Calculated properties

cubic LiIr2Be (space group No. 225) by DFT-PBE => formation energy -0.2 eV/atom
cubic HgAl2O4 (space group No. 227) by DFT (r2SCAN) => formation energy -2.4 eV/atom
CeOsPN (space group P4/nmm) by DFT (r2SCAN) => formation energy -0.9 eV/atom
trigonal ScMo3C4 (space group No. 164) by DFT-PBE => formation energy -0.2 eV/atom
monoclinic Li4Zn3O5 (space group No. 5) by hybrid DFT (HSE06) => formation energy -1.7 eV/atom
tetragonal beryllium imide (BeNH) (space group No. 129) by DFT (r2SCAN) => formation energy -0.9 eV/atom
rhombohedral Li6SrSi (space group No. 166) by DFT (r2SCAN) => formation energy -0.1 eV/atom
Li4(O2)F3 (space group C2/m) by DFT (r2SCAN) => formation energy -2.4 eV/atom
triclinic PbGe2Br3Cl3 (space group No. 1) by optB86b-vdW => formation energy -0.9 eV/atom
α-Na2MgPb by r2SCAN+rVV10 => formation energy -0.2 eV/atom
rhombohedral Cs2BrCl5 (space group No. 166) by r2SCAN+rVV10 => formation energy -1.3 eV/atom
Zr4BSe3 (space group P-3m1) by DFT (r2SCAN) => formation energy -1.3 eV/atom
monoclinic RbKGe2I6 (space group No. 4) by DFT (r2SCAN) => formation energy -0.9 eV/atom
tetragonal CsRh4P3 (space group No. 123) by DFT (r2SCAN) => formation energy -0.8 eV/atom
NaAg4Sb2 (space group R-3m) by DFT (r2SCAN) => formation energy -0.1 eV/atom
orthorhombic Ge4Ir6As4S9 (space group No. 36) by DFT (r2SCAN) => formation energy -0.6 eV/atom
hexagonal Au2TlPb (space group No. 187) by DFT-PBEsol => formation energy 0.0 eV/atom
tetragonal GeAs2Te4 (space group No. 139) by DFT (r2SCAN) => formation energy 0.1 eV/atom
cubic LaNiBi (space group No. 216) by DFT (r2SCAN) => formation energy -0.8 eV/atom
tetragonal Tl4TiO4 (space group No. 88) by DFT (r2SCAN) => formation energy -1.6 eV/atom
beta-antimony tribromide by r2SCAN+D4 => formation energy -0.7 eV/atom; vs experimental value: SbBr3 (orthorhombic): formation enthalpy = -259 kJ/mol
tetragonal Zn5Se4I2 (space group No. 115) by optB86b-vdW => formation energy -0.6 eV/atom
orthorhombic Ca2RhH7 (space group No. 65) by DFT (r2SCAN) => formation energy -0.5 eV/atom
monoclinic CaY2C6 (space group No. 12) by DFT (r2SCAN) => formation energy -0.3 eV/atom
KSnP (space group P3m1) by r2SCAN+rVV10 => formation energy -0.5 eV/atom
tetragonal KAg2P4 (space group No. 139) by DFT (r2SCAN) => formation energy -0.2 eV/atom
tetragonal Zr2IrN2 (space group No. 139) by DFT (r2SCAN) => formation energy -1.6 eV/atom
orthorhombic TiVH3 (space group No. 65) by DFT (r2SCAN) => formation energy -0.4 eV/atom
Sr3CaHfO6 (space group R-3c) by DFT (r2SCAN) => formation energy -3.3 eV/atom
Cs4Na3Ac7O14 (space group R3m) by DFT (r2SCAN) => formation energy -2.7 eV/atom
hexagonal cesium titanium trichloride (CsTiCl3) (space group No. 187) by DFT-PBE => formation energy -1.8 eV/atom; vs experimental value: CsTiCl3 (P63/mmc): formation enthalpy = -245.7 kcal/mol
ZrPd2 (space group I4/mmm) by DFT (r2SCAN) => formation energy -0.8 eV/atom